Computed values

Formula, System, Functional, Remark, Result
"hydroxylated α-cristobalite SiO2(101) (single silanols, 4.9 OH/nm²)", "C atom (in a molecule with no bond to the surface; bonded to 3 H and N; one of 4 alike) of intact adsorbed SiMe2(NMe2)2, adsorbed at an areal density of 0.61/nm²", HSE06 ΔSCF on r²SCAN+rVV10 geometries, not checked against measurements, ΔBE(C 1s) relative to C bonded to 3 H and 1 N in Me2Si(NMe2)2(g) 0.08 eV
clean monoclinic HfO2(001) surface, "C atom (bonded to O and 2 C, and to O of the surface) of intact adsorbed hexafluoroacetylacetone (enol), adsorbed at an areal density of 0.95/nm²", PBEsol ΔSCF on r²SCAN+rVV10 geometries, "not checked against measurements; the surface is metastable, as it has a lower form; at best metastable, as a reacted form is lower; a bond of the surface opens", "XPS chemical shift of C 1s referenced to C bound to O and 2 C in gaseous Hhfac, with bond lengths to heavy atoms of 1.31, 1.36 and 1.52 Å 0.06 eV"